First-principles data

At the HSE06-D3(BJ)//r2SCAN+rVV10 level, the reaction SiH2CH3* → SiH2* + CH3* (decomposition of an adsorbed fragment; the group's CH3 moves to a surface Si atom that is bonded to its site, and its Si atom bonds to a surface Si atom that is bonded to its site) at neighbouring atoms of two dimers in one row (Si-SiH2CH3 and Si-H) on (001)-(2×1) surface of Si, clean away from the reaction site (periodic surface cell, 2.36 nm²) (remark: r2SCAN+rVV10 missed its lab check on barriers; a bare dimer is flat rather than buckled in some state) shows an activation energy of 1.13 eV and an activation energy of the reverse reaction of 1.33 eV.
At the DFT-HSE06 level, N_O in amorphous In-Ga-Zn-O (In:Ga:Zn = 1:1:4) (at an O site with original bond lengths of 1.87, 1.92 and 1.93 Å (Zn–O) and 2.24 Å (In–O)) (remark: a learned potential made the glass; not checked against measurements, and a related check on crystals missed; a single hole may be bound too weakly; one site in one model) shows a (+/0) CTL below the CBM of 0.58 eV, a (0/-) CTL below the CBM of 0.67 eV, a (+/0) CTL above the VBM of 1.75 eV and a (0/-) CTL above the VBM of 1.66 eV.